PBE+D3 predicts that Sb2SSeTe (space group R3m) (+1.5% (0001) biaxial strain) has a calculated minimum vertical band gap of 0.423 eV.

PBE+rVV10L predicts that Zn6S5Se (space group P3m1) has a directional harmonic mean hole mass ⟨1/m_h*⟩⁻¹ of 0.413 m_e.

rVV10 predicts that ErBaPI2 (space group P-6m2) (at 6 GPa) has an average DOS within approximately ±0.2 eV of the Fermi level of 1.047 states/eV per atom, an electron spin polarization in an energy window around E_F of -84.78 % and a largest local magnetic moment (spin contribution) of 2.594 μB.

LDA (VWN) gives AuZn (space group Fd-3m) (at the lattice parameters of LiZn) a calculated energy band gap of 0.00 eV. When unstrained AuZn (CsCl type, Pm-3m) is measured, the band gap is 0 eV (a metal, no gap).

DFT (PBE) predicts that CaB2PtO6 (space group R-3) has a D_calc of 5.337 g cm⁻³, an average nearest-neighbor distance of 1.551 Å, an a-axis lattice constant of 4.843 Å, a lattice parameter c of 16.21 Å and a Pt-site bond length averaged over the 6 nearest neighbours of 2.034 Å.

DFT (PBEsol) predicts that Ti3MoSi3Ge (space group Pm) has a cell volume per atom of 14.6 A^3/atom.

PW91 gives TaWGeSi3 (space group Amm2) an average DOS within approximately ±0.2 eV of the Fermi level of 0.254 states/eV per atom.

PET-OMat-S (machine-learned potential) gives TaRuCo2 (space group P4/mmm) (+1.5% shear strain between [001] and [110]) a strain energy of 1.465 meV atom⁻¹ and a shear stress τ of 2.388 GPa.